Simulation summary

p(2×2) asymmetric-dimer reconstruction of clean Ge(100), surface Ge atom (bonded to 3 Ge, and to Si of the adsorbate; 0.4 Å below the adsorbate-free surface's top heavy atom) beside the adsorbed product of the step SiH3(NiPr2) → SiH3* + NiPr2*, areal coverage of 0.78 per square nanometer; r2SCAN ΔSCF on r2SCAN+rVV10 geometries (remark: its lab check passed, but had no case like this; a 3p hole stands in for the 3d one; the product may have lower forms); core-level Ge 3d5/2 binding energy (from the vacuum level of the adsorbate-free surface, calibrated to one measured line): 33.67 eV; core-level Ge 3d5/2 binding-energy shift (relative to the substrate's own line): -0.13 eV; initial-state part of the Ge 3d5/2 shift (relative to the substrate's own line): -0.24 eV; final-state (screening) part of the Ge 3d5/2 shift (relative to the substrate's own line): 0.11 eV